Crystal; System; Method; Remark; Result
gaseous WOCl; -; ωB97M-V//PBE0-D3(BJ); -; ground-state spin multiplicity 4
gaseous Ru(Me-amd)(CO)⁺; cation of: carbonyl(N,N'-dimethylacetamidinato)ruthenium; ωB97M-V//ωB97X-D3(BJ); -; spin multiplicity of the ground state 3
gaseous ReOF; name: fluorooxorhenium; ωB97M-V//ωB97X-D3(BJ); -; spin multiplicity of the ground state 3
gaseous CrOF⁻; anion of: fluorooxochromium; ωB97M-V//ωB97X-D3(BJ); -; spin multiplicity of the ground state 5
gaseous NiF(acac)⁻; anion of: (acetylacetonato)fluoronickel; ωB97M-V//ωB97X-D3(BJ); -; spin multiplicity of the ground state 2
gaseous CH2CHO⁻; anion of: vinoxy radical; ωB97M-V//ωB97X-D3(BJ); -; spin multiplicity of the ground state 1
gaseous RhCp(CO)(py)⁺; cation of: carbonyl(cyclopentadienyl)(pyridine)rhodium; ωB97M-V//ωB97X-D3(BJ); -; spin multiplicity of the ground state 2
gaseous TaH3; -; ωB97M-V//PBE0-D3(BJ); spin-orbit coupling is treated only roughly; ground-state spin multiplicity 3